Calculated properties

r2SCAN on HSE06 geometries run on rutile TiO2 (space group P42/mnm), Ni on Ti's site, charge +1, spin 1/2, about C1 symmetry, nucleus: Ti with 6 O at 1.82 to 2.24 Å, 2.24 Å from the atom with the most spin (remark: hardly checked against measurements for such a metal; this charge is never the stable one; the ground state is unsure; in a test radical the isotropic part was over 25% off the all-electron value) finished: ⁴⁷Ti isotropic hyperfine coupling constant = 2.59 MHz, ⁴⁷Ti anisotropic hyperfine coupling b (A∥ = a + 2b) = -0.12 MHz
r2SCAN on HSE06 geometries run on MgO (space group Fm-3m), Ti on Mg's site next to a vacancy of O, charge +1, spin 1/2, about C2v symmetry, nucleus: Ti with 5 O at 2.01 to 2.13 Å, part of the defect and with the most spin (remark: transition-metal guests' couplings missed their lab check; much of the isotropic part may be the PAW potential's error; the orbital term is left out, and may be large; in a test radical the isotropic part was over 25% off the all-electron value) finished: ⁴⁷Ti isotropic hyperfine coupling constant = 7.12 MHz